Task: estimate the r²SCAN result for a (001) slab of AgOF (#2) (terminated by a half-occupied layer of O, with a half-occupied layer of O and Ag beneath).
Answer: calculated gap at face 0.74 eV

Task: estimate the r²SCAN result for a (110) slab of NiEuGe<sub>2</sub> (#63) (Eu-terminated, with Ge beneath).
Answer: work function 2.99 eV

Q: What does DD-RSH-CAM give for V<sub>Ge</sub> in half-Heusler PtTiGe (#216)?
A: The transition level above valence band (-3/-4) is 1.10 eV and the transition level below conduction band (-3/-4) is 0.29 eV.

Q: What does r²SCAN give for the (111) surface of tetragonal MnCuAs (P4/nmm) (ending in As over Mn)?
A: The surface energy is 0.66 J/m2.

Q: What does r²SCAN give for a (001) slab of Ru<sub>4</sub>Nb<sub>3</sub>Ta (#123) (terminated by a half-occupied layer of Ru, with Nb beneath)?
A: The work function is 3.86 eV.

Task: estimate the DD-RSH-CAM result for Ni<sub>Ta</sub> in tantalum(V) nitride (Ta<sub>3</sub>N<sub>5</sub>) (#63) (site 8f at 0 0.13 0.56).
Answer: transition level above valence band (-2/-3) 0.90 eV and transition level below conduction band (-2/-3) 1.45 eV

Task: estimate the r²SCAN result for Ni as a dilute alloying solute in C15 Co<sub>2</sub>Ti (#227) (remark: it replaces Ti).
Answer: heat of solution at saturation 0.01 eV, change of volume -4.1 Å³ per solute atom and solute moment 0.3 μB

Task: estimate the r²SCAN result for a (02-21) slab of VCu<sub>3</sub>Te<sub>3</sub>S (#160) (Cu-terminated, with 2 Cu beneath and, on the other side, V-terminated, with TeS beneath).
Answer: mean surface energy 0.53 J/m² and mean tensile surface stress averaged over directions 0.1 N/m